- gas-phase protolysis ScCp3 + N2H4 → Sc(NH2NH)Cp2 + CpH: ωB97X-D3(BJ) r(Sc–C) of the reacting bond in the first reactant 2.51 angstrom, Mayer bond order of the reacting Sc-C bond in the first reactant 1.66, Sc Hirshfeld charge (first reactant) 0.43 e, H–N bond length (reacting bond, second reactant) 1.02 angstrom, H-N Mayer BO (reacting bond, reactant 2) 0.99